DFT results

C<sub>10</sub>H<sub>7</sub>Sb<sub>3</sub> (P-1, no. 2)
functional: ωB97X
calculated electronic band gap: 5.49 eV

VZrHfTe<sub>6</sub> (Cm, no. 8), magnetic ordering: ferromagnetic
functional: HSEsol
calculated electronic band gap: 0.00 eV